First-principles data

heavily doped InGaZnO4 (R3m) in which 1.4×10²¹ tungsten atoms per cm³ replace 11.1% of the zinc atoms, Ga and Zn on separate crystal planes, periodically arranged neutral dopants, cell fixed to the undoped r2SCAN one, site point group m, spin-orbit interaction omitted by HSE06 on r2SCAN geometries (remark: this method missed its lab check) → c-axis electron conductivity mass of the pristine host under equivalent rigid-band n-type doping 1.05 m_0, in-plane (⊥ c) electron optical mass for the rigid-band host at equal carrier concentration 0.514 m_0
HN(CH3)2(ads) on Mo(110) by r2SCAN+rVV10//rev-vdW-DF2 (remark: the same calculation in rev-vdW-DF2 missed its lab check on binding energies) → ΔG_ads (harmonic approximation, 200 °C, 10 Pa) -0.16 eV, ΔG_ads (harmonic approximation, 300 °C, 10 Pa) 0.09 eV, ΔG_ads (harmonic approximation, 400 °C, 10 Pa) 0.34 eV
SiClF3 adsorbate on a Si/Ti-terminated (131) slab of C54-type TiSi2 (bulk axes a < b < c) by detailed balance with unit sticking on rev-vdW-DF2 (remark: this method missed its lab check on binding energies) → log10(k_des/s⁻¹) at 200 °C 10.3, log10(k_des/s⁻¹) at 300 °C 11.2, log10(k_des/s⁻¹) at 400 °C 11.8
H⁻ production by DEA to gas-phase CH3CHFCH3 with CH3CHFCH2 as the neutral fragment, parent molecule: 2-fluoropropane by CCSD(T)//ωB97X-D3(BJ) (remark: not checked against measurements) → thermodynamic threshold energy at 0 K 3.65 eV
amorphous SiO2 (4.1 OH/nm²), etch step (*O)SiF3 + HCl(g) → *OH + SiClF3(g) (HCl breaking the last Si-O back bond; once the site has reacted with 2 HF), Si site with initial d(Si–F) = 1.56, 1.57, 1.57 Å and d(Si–O) = 1.60 Å, 1.45 nm² supercell by RPBE//r2SCAN+rVV10 (remark: not checked against measurements; a better way to the gas may need less; one patch of a glass that a learned potential made; one site of one small amorphous model; the surface is metastable, as it has a lower form) → energy to desorb the gaseous product -0.06 eV
3C-SiC [F-43m], Ba on C's site, charge +4, no free-carrier scattering, 1e20 defects/cm³ by HSE06 (partly with r2SCAN force constants) + T-matrix and Boltzmann transport (remark: the same calculation in r2SCAN missed its lab check on dopants that give free carriers; from a small supercell, whose images affect the defect strongly) → average inverse relaxation time for phonon-defect scattering at 2 THz (mass term only) 1.8 ns⁻¹, average inverse relaxation time for phonon-defect scattering at 3 THz (mass term only) 17 ns⁻¹, average inverse relaxation time for phonon-defect scattering at 4 THz (mass term only) 160 ns⁻¹, average inverse relaxation time for phonon-defect scattering at 6 THz (mass term only) 230 ns⁻¹, average inverse relaxation time for phonon-defect scattering at 8 THz (mass term only) 76 ns⁻¹, average inverse relaxation time for phonon-defect scattering at 12 THz (mass term only) 75 ns⁻¹
hexagonal titanium (Ti) [P63/mmc], Fe substituting for Ti at the I2 intrinsic stacking fault on (0001) by r²SCAN (remark: not checked against measurements; this method probably overstates the magnetism) → E_seg at the site nearest the fault plane, negative for binding -0.204 eV
the aqueous equilibrium [Hf(OH)2(H2O)6]²⁺ + H4SiO4 ⇌ [Hf(H3SiO4)(OH)(H2O)5]²⁺ + 2 H2O, ligand, in any protonation state: silicate by r2SCAN-D4/SMD//B3LYP-D4 with 12 explicit outer waters (remark: not checked against measurements, and ωB97M-V/SMD's mean absolute error on binding constants is 1.8 log units) → log Keq at 25 °C 1.7